DFT results

TiPt$_7$ intermetallic (space group I4/mmm, #139) (+1% biaxial strain in the (001) plane, other dimensions held) was studied in r2SCAN meta-GGA, where its density of states within about 0.2 eV of the Fermi level equals 0.898 states/eV per atom, its energy relative to the unstrained cell equals 5.167 meV/atom and its mean in-plane stress, positive in tension equals 5.386 GPa. Within PET-MAD-S 1.6 (machine-learned potential), Fr$_5$BrClI$_3$ (space group P-1, #2) (P1 order with 42% unlike pairs) is found to have a volume of 55.3 Å³ per atom. ZrTi$_2$PdNi$_3$P$_4$ (space group Pm, #6) (+1.5% biaxial strain in the (001) plane) was studied in DFT (PBEsol), where its volume equals 14.1 Å³ per atom. MgAg2GeSe4 (space group Ama2) was studied in PET-MAD-S 1.6 (machine-learned potential), where its highest zone-centre vibration of the computed cell equals 291.5 cm⁻¹ and its energy relative to the I-4 order equals 12.22 meV/atom. Zn$_2$SbPO$_6$ (space group Cmcm, #63) was studied in r2SCAN meta-GGA, where its electron effective mass equals 0.84 electron masses. C6H8Cl6Cu2N4 (space group P-1) was studied in HSE06+D3(BJ) (remark: not the ground state), where its computed band gap equals 2.50 eV. Ba2TiSnO6 (space group P4/mmm) was studied in r2SCAN meta-GGA, where its computed band gap equals 2.97 eV. Within revTPSS, HfNb2WC3 (space group R3m) (at 1.5 GPa) is found to have a computed band gap of 0.00 eV. HfNbS$_3$Te (space group P3m1, #156) (-0.75% uniaxial strain along [1-100]) was studied in r2SCAN+rVV10, where its volume equals 22.5 Å³ per atom. Within HSE06 hybrid DFT, In7Bi3As2Sb2 (space group R3m) is found to have a computed band gap of 0.00 eV. Rb$_2$CaCl$_2$Br$_2$ (space group I4/mmm, #139) was studied in DFT (PBEsol), where its density equals 3.053 g/cm³, its mean distance to the nearest neighbour equals 2.908 Å, its lattice constant a equals 5.289 Å, its lattice constant c equals 17.18 Å and its mean distance from the Ca site to its 6 nearest neighbours equals 2.712 Å. CoPtGeSi (space group Pmc2$_1$, #26) (+5.4% shear strain between [001] and [100]) was studied in DFT-LDA, where its density of states within about 0.2 eV of the Fermi level equals 0.241 states/eV per atom, its energy relative to the unstrained cell equals 14.28 meV/atom and its shear stress equals 6.294 GPa. LaPd intermetallic (space group Cmcm, #63) was studied in HSE06 hybrid DFT, where its volume equals 25.8 Å³ per atom. TiNiSn intermetallic (space group F-43m, #216) (on the lattice of ZrNiSn) was studied in HSE06 hybrid DFT, where its computed band gap equals 0.52 eV. Within r2SCAN meta-GGA, AgNi8CuSn2 (space group P3m1) is found to have a formation energy of 0.09 eV per atom. MoPt2S6 (space group C2/m) was studied in HSE06 hybrid DFT, where its largest spin moment on one atom equals 1.786 μB.